crystal & symmetry & case & method & remark & result \\
\hline
cubic InP (indium phosphide) & F-43m & Se_P substitutional defect at a 90° Shockley partial with P core, Burgers vector 1/6⟨112⟩, line along ⟨110⟩, glide plane (111), core structure: glide set, with the double-period reconstruction, one defect per 16.7 Å of line & DFT-r2SCAN & this method missed its lab check in Si; only the best place tried, as it's hardly bound or is repelled; includes the potential of a charged line, which depends on the cell & dislocation binding energy of the defect with charge +1, positive if attractive -0.14 eV \\
cubic GaAs (gallium arsenide) & F-43m & phosphorus on the arsenic sublattice at the Ga-core 30° Shockley partial dislocation, Burgers vector 1/6⟨112⟩, line along ⟨110⟩, glide plane (111), core structure: glide set, with its core atoms paired along the line, one defect per 16.0 Å of line & DFT-r2SCAN & this method missed its lab check in Si & defect–dislocation interaction energy, attraction counted as positive, Fermi energy 0.18 eV above the valence band edge 0.11 eV; defect–dislocation interaction energy, attraction counted as positive, Fermi energy 0.88 eV above the valence band edge 0.07 eV \\
cubic Si (silicon) & Fd-3m & vacancy-type Frank partial with interstitial F at its core,, Burgers vector 1/3⟨111⟩, line along ⟨110⟩, fault plane (111), core structure: 5/7 ring, with every atom fourfold, one defect per 15.4 Å of line & DFT-r2SCAN & this method missed its lab check & dislocation binding energy of the defect with charge +1, positive if attractive 1.21 eV; dislocation binding energy of the defect with charge -1, positive if attractive 1.32 eV \\
cubic GaSb (gallium antimonide) & F-43m & F_i at the Ga-terminated core of the 30° Shockley partial, Burgers vector 1/6⟨112⟩, line along ⟨110⟩, glide plane (111), core structure: glide set, with its core atoms paired along the line, one defect per 17.3 Å of line & HSE06 on r2SCAN geometries & the same calculation in r2SCAN missed its lab check in Si; includes the potential of a charged line, which depends on the cell; an electronic state is unsure & defect–dislocation interaction energy, attraction counted as positive, Fermi energy 0.1 eV above the valence band edge 1.88 eV; defect–dislocation interaction energy, attraction counted as positive, Fermi energy 0.69 eV above the valence band edge 0.78 eV \\
cubic SiC (silicon carbide) & F-43m & Mg_Si at the Si core of the Lomer edge dislocation, Burgers vector 1/2⟨110⟩, line along ⟨110⟩, glide plane (001), core structure: 5/7 ring, one defect per 12.3 Å of line & HSE06 on r2SCAN geometries & the same calculation in r2SCAN missed its lab check in Si; the crystal between the cell's cores is strongly sheared & dislocation binding energy of the defect with charge -1, positive if attractive 1.95 eV; dislocation binding energy of the defect with charge 0, positive if attractive 2.06 eV; dislocation binding energy of the defect with charge -2, positive if attractive 1.71 eV \\
hexagonal GaN (gallium nitride) & P6$_{3}$mc & substitutional Sc on the Ga site at a mixed-type threading dislocation with b = a + c, b = 1/3⟨11-23⟩, line direction [0001], slip plane (1-100), lowest-energy core found, one defect every 10.4 Å along the line & DFT-r2SCAN & this method missed its lab check in Si; may not be converged with the cell's size; the clean core glided as it trapped holes & defect–dislocation interaction energy, attraction counted as positive, Fermi energy 0.5 eV above the valence band edge 1.33 eV; defect–dislocation interaction energy, attraction counted as positive, Fermi energy 1.99 eV above the valence band edge 1.33 eV \\